First-principles data

| formula | symmetry | functional | remark | ΔE<sub>mix</sub> vs. Cm Sn<sub>3</sub>Ge<sub>2</sub> and Cm Sn<sub>3</sub>Si<sub>2</sub> [meV/atom] |
|---|---|---|---|---|
| ordered Sn<sub>0.6</sub>Si<sub>0.35</sub>Ge<sub>0.05</sub> | Pm | optB88-vdW | doubtful: it includes the strain energy of another functional's geometry | 3.776 |